DFT results

Within rev-vdW-DF2, NbMoCo (Cm) (at 7.5 GPa) is found to have a density of states within about 0.4 eV of the Fermi level of 1.014 states/eV per atom. Within AM05, GaPbBi2 (No. 225) is found to have a lowest optical phonon at the zone centre (negative if imaginary) of 57.03 cm⁻¹.